Computed values

| crystal | space group | functional | result |
|---|---|---|---|
| CuZn2InSe4 | I-42m | HSE06 hybrid DFT | computed band-gap energy 1.47 eV |
| ordered Mg<sub>0.5</sub>Cd<sub>0.5</sub>Te | P-4m2, tetragonal | r2SCAN meta-GGA | high-frequency dielectric constant 6.05 |